Computed values

Compound  Space group  Case  Method  Remark  Result
hexagonal HfIrSn  P-62m  r2SCAN structure  LAK + Boltzmann transport with a constant mean free path  the same calculation in r2SCAN missed its lab check; so anisotropic that a polycrystal's value can lie far from the mean; numerically unsure, as it hardly conducts in one direction  Hall carrier density at 295 K from the absolute value of the average Hall coefficient 0.153 ×10²² cm⁻³
silicon (111) with a full monolayer of CH3, one on each top-layer atom  -  etch step (*Si)3Si(CH3) + HCl(g) → (*Si)2SiCl(CH3) + *SiH (HCl breaking the Si-Si back bond), 1.15 nm² cell  HSE06-D3(BJ)//r2SCAN+rVV10  r2SCAN+rVV10 missed its lab check on barriers  barrier height ΔE‡ above the adsorbed pre-reaction complex 2.25 eV; transition-state energy relative to the separated reactants 2.10 eV; reverse activation energy 1.11 eV
transition structure for formation of SiH2ICH3 and Al(CH3)2I via gas-phase ligand exchange of SiH2I2 with Al(CH3)3  -  singlet path  ωB97X-D3(BJ)  -  breaking Si–I bond length 2.65 Å; order of the breaking silicon-iodine bond from Mayer analysis 0.73; breaking Al–C bond length 2.13 Å; order of the breaking aluminum-carbon bond from Mayer analysis 0.53; Si···C separation in the nascent bond 2.15 Å; MBO(Si···C) for the bond being formed 0.67
amorphous mixed oxide of indium, gallium and zinc in the atomic proportions 4:2:3  -  Zn atom (bonded to 4 O; 3.30 Å from the defect) at an O vacancy holding one H (charge -1; as H on metal; the missing O was bonded to 3 In; nearest metals In at 1.4 Å, In at 2.1 Å, In at 2.3 Å, Zn at 2.9 Å and Zn at 3.3 Å)  LAK on r2SCAN geometries  such values missed their lab check; a learned potential made the glass; it may ionize in a larger cell; metals trap two of the electrons, and in HSE06 such forms are almost never as stable as charge +1  ⁶⁷Zn C_Q 26.3 MHz
transition state for diffusion of H into the stepped Mo(321) surface  -  the most weakly bound atom of an adsorbed layer of 14.4 H atoms/nm² (8 per cell), with the others left on the surface, between its most stable site up to 2.15 Å deep and that 2.15 to 4.3 Å deep  rev-vdW-DF2  -  maximum host-atom displacement induced by all H atoms in the cell 0.23 Å; energy cost of the host-lattice distortion caused by all H atoms in the cell together 0.61 eV
AlN(0001), with NH2 on three in four of the top Al atoms and NH3 on the rest  -  reaction N-H* + RuCpEt(CO)2 → N-Ru(C5H5)(CO)2* + C2H6 (RuCpEt(CO)2 = dicarbonyl(cyclopentadienyl)(ethyl)ruthenium), 1.00 nm² cell  r2SCAN+rVV10  the polar slab has an unscreened field  Ru-N distance of the bond formed in the reaction, in the product geometry 2.24 Å
wurtzite AlN with Ca on 8.33% of the cation sites and Zr on 8.33% of the cation sites  -  (0001) film at +1% biaxial strain, one quasi-random Al40Ca4Zr4N48 cell  r2SCAN+rVV10  -  unit-cell volume per cation site 22.74 Å^3; lattice parameter ratio c/a 1.546; mean internal coordinate u 0.3903; mean biaxial stress (tension positive) 3.6 GPa
F_i at the Σ5 (310)[001] STGB in RuAl (CsCl type)  -  3.55 solute atoms per nm²  DFT (r2SCAN)  -  d_min(F-Al) 1.75 Å; extra boundary-normal displacement of the grains compared with the clean boundary (positive = expansion) 0.43 Å
orthorhombic molybdenum mononitride  Pnma  aluminum diffusing by the vacancy mechanism, on Mo's site, paired with a vacancy of Mo, axes b < c < a, rich limits set by the pure elements or spontaneous vacancies, ignoring other compounds  DFT (r2SCAN)  this method missed its lab check; the perfect host can distort, which makes this less sure; a structure wasn't relaxed in its final electronic state; diffusion in real samples may be far faster  activation energy of diffusion with equilibrium vacancies, Mo-rich 3.37 eV; activation energy of diffusion with equilibrium vacancies, N-rich 2.34 eV
sphalerite ZnSe  -  B-on-Zn substitution, N_defect = 1e20 cm^-3, charge state +1, free-carrier scattering omitted  r2SCAN + T-matrix and Boltzmann transport  this method missed its lab check on dopants that give free carriers; the defect's scattering is probably a little low  lattice thermal conductivity suppression (1 − κL/κL,0) at 300 K 21 %; increase in thermal resistivity at 300 K 15 m K/kW
gaseous GeH4  -  name: germane  ωB97M-V//ωB97X-D3(BJ)  -  positive-ion energy change on relaxing from the neutral's geometry (ion undergoes rearrangement) -1.99 eV
a free-standing (101) film of 8 cation layers cut from polar orthorhombic (Pca21) ZrO2  -  polar axis c, with 3 × (O replaced by 2 F) on each face per 37 Å² cell  r2SCAN+rVV10  not checked against measurements; it may have no barrier to the lower form; only metastable  avg. bond length (cation layer no. 1 from the +P surface) 2.051 Å; avg. bond length (cation layer no. 2 from the +P surface) 2.155 Å; avg. bond length (cation layer no. 3 from the +P surface) 2.139 Å; avg. bond length (cation layer no. 4 from the +P surface) 2.131 Å; avg. bond length (cation layer no. 5 from the +P surface) 2.132 Å; avg. bond length (cation layer no. 6 from the +P surface) 2.160 Å
Y-substituted wurtzite Al0.75Sc0.25N (16.7% cation-site substitution)  -  (0001) film at +2% biaxial strain, one quasi-random Al28Sc12Y8N48 cell, uniform polarization reversal through the layered hexagonal structure  r2SCAN+rVV10  -  Psp (half the switching charge along c) 85.9 μC cm⁻²; mean anion displacement between the two polarization states, relative to the cations 0.861 Å; effective charge of an anion over its travel -3.10 e
H2O2 on Si0.5Ge0.5(100)-(2×1):H, one H on every dimer atom  -  coverage 0.82 per nm², reacted: split into 2 × OH (on Si), 1 O-O bond opened  ωB97M-V//r2SCAN+rVV10  not checked against measurements; one random arrangement of the alloy; other products may be lower  adsorption energy of the reacted state relative to the gas-phase molecule (negative if exothermic) -5.42 eV
uncovered MgO (100) crystal face  -  etch step CH2F2(g) → CH2F (on 1 Mg and 1 O) + F (on 1 Mg) (CH2F2 breaking its C-F bond), 1.41 nm² cell  transition-state theory on HSE06-D3(BJ)//r2SCAN+rVV10  not checked against measurements  log10 of the forward rate per vacant site (s⁻¹) from the gas at a reactant partial pressure of 1 Torr and 25 °C -35.7; log10 of the forward rate per vacant site (s⁻¹) from the gas at a reactant partial pressure of 1 Torr and 250 °C -19.6; log10 of the forward rate per vacant site (s⁻¹) from the gas at a reactant partial pressure of 1 Torr and 600 °C -10.8; base-10 logarithm of the first-order rate constant in s⁻¹ for reaction of the adsorbed reactant at 25 °C -30.4; base-10 logarithm of the first-order rate constant in s⁻¹ for reaction of the adsorbed reactant at 250 °C -12.1; base-10 logarithm of the first-order rate constant in s⁻¹ for reaction of the adsorbed reactant at 600 °C -2.3
AlMe3 adsorbed on GaN(10-10), with one F on each top Ga and one H on each top N  -  coverage 1.01 per nm², intact  HSE06-D3//r2SCAN+rVV10  not checked against measurements; counts from the monomer, though the vapour can be largely dimers; at best metastable, as a reacted form is lower in r2SCAN+rVV10  adsorption energy, defined as E(adsorbate/surface) − E(surface) − E(free adsorbate) -1.14 eV